Calculations on the (001) face of orthorhombic NaCuF3 (Pnma, no. 62) (8.1 Å thin film) with PBEsol (remark: doubtful: the cell isn't fully relaxed) yield a work function φ of 6.00 eV. Calculations on the (001) face of tetragonal IrRh2 (I4_1/amd, no. 141) (11.4 Å thin film) with PBEsol+DMFT yield a calculated band gap of 0.00 eV. Calculations on the (0001) face of trigonal Cs3Bi2Cl9 (P321, no. 150) (9.4 Å thin film) with N12-SX yield an E_vac − E_VBM of 6.86 eV. With rVV10, we obtain for rhombohedral Sn3S4Se2 (R3, no. 146) a bulk elastic modulus of 36 GPa. With MACE-MPA-0 (machine-learned potential), we obtain for the (11-20) face of hexagonal InBi (P-6m2, no. 187) (12.0 Å thin film) an E_surf of 0.23 J/m^2. Calculations on tetragonal Zr2Ir2NiCuAl2 (P-4m2, no. 115) with HSEsol yield a DOS near EF (about ±0.4 eV) of 0.496 states/eV per atom, a polycrystalline shear modulus in the Voigt-Reuss-Hill approximation of 38.16 GPa, a VRH-averaged elastic modulus E of 107.5 GPa, an elastic stiffness c11 of 244.9 GPa, an elastic stiffness c12 of 163.2 GPa and an elastic stiffness c13 of 180.9 GPa. Calculations on cubic MgYCu2 (Fm-3m, no. 225) with BEEF-vdW yield a DOS near EF (about ±0.4 eV) of 0.667 states/eV per atom. Calculations on a neutral vacant Ni site in monoclinic Ni2Al9 (P2_1/c, no. 14) (44-atom supercell) with r²SCAN yield an average displacement of first-nearest-neighbor atoms away from the defect site of -0.056 Å and a largest host-atom relaxation distance of 0.159 Å.